First-principles data

an extra He atom in amorphous WN (mean over cells, at the most stable site) was studied in DFT-r2SCAN (remark: a learned potential made the glass), where its r_min from He to the host equals 2.28 Å and its coordination number of He equals 13.